DFT results

| compound | system | method | remark | result |
|---|---|---|---|---|
| clean Ta(110) surface | Cl atom (in ClSi; bonded to Si) of reacted SiHCl3 (split into ClSi (on Ta), H (on Ta) and 2 × Cl (on Ta)), coverage 0.81 per nm² | r2SCAN+rVV10 | other products may be lower | length of the Cl–Si bond 2.07 Å; height along the surface normal, measured from the adsorbate-free slab's topmost heavy atom 3.9 Å |
| bare monoclinic HfO2(-111) | Cl atom (in C2H6ClSi; bonded to Si, and to Hf of the surface) of reacted SiMe2Cl2 (split into C2H6ClSi (on Hf and O) and Cl (on Hf)), coverage 0.76 per nm² | r2SCAN+rVV10 | other products may be lower | length of the Cl–Si bond 2.15 Å; bond length between adsorbate Cl and surface Hf 2.83 Å; height along the surface normal, measured from the adsorbate-free slab's topmost heavy atom 1.9 Å |
| α-cristobalite SiO₂(101) surface with 2.4 OSi(CH3)3 and 2.4 OH groups per nm² | Cl atom (bonded to Si; accepting an H bond from O; one of 2 alike) of intact adsorbed SiCl2, coverage 0.61 per nm² | r2SCAN+rVV10 | one of several forms of this termination; at best metastable, as a reacted form is lower | length of the Cl–Si bond 2.16 Å; acceptor···H separation in the H bond accepted from O–H 2.50 Å; height along the surface normal, measured from the adsorbate-free slab's topmost heavy atom -1.3 Å |